With DFT-r2SCAN, we obtain for the (001) surface of BaPt₄Si₄ in I4/m, no. 87 (9.2 Å thin film) a work function of 4.03 eV.